Calculated properties

PET-MAD-S 1.6 (machine-learned potential) predicts that a neutral tellurium-site vacancy (next to 3 Ba and 3 La) in Ba4La3Te8Y (space group R-3m, #166) (32-atom supercell, referenced to the pure elements) has an energy of formation of 4.23 eV.
PET-MAD-S 1.6 (machine-learned potential) predicts that a neutral nitrogen-site vacancy (next to 3 Hf and 3 Nb) in ordered Hf1.5Zr0.5NbN3 (space group P-6m2, #187) (48-atom supercell, referenced to the pure elements) has an energy of formation of 2.90 eV.
DFT-r2SCAN gives a neutral scandium antisite on the lanthanum site in LaMg6Sc (space group P4/mmm, #123) (32-atom supercell, referenced to the pure elements) an energy of formation of 0.45 eV.
DFT-r2SCAN gives a neutral scandium-site vacancy (site 2 of 3) in LaSc3Zn4 (space group P4/mmm, #123) (32-atom supercell, referenced to the pure elements) an energy of formation of 1.56 eV.